DFT results

formula  space group  system  method  result
HoScB4  #191  (10-13) face  r²SCAN  E_vac − E_F 3.1 eV
Mg15Sn16GeBP31  P1  -  r2SCANh  density ρ 3.51 g/cm^3; energy above the convex hull of competing phases 41 meV atom⁻¹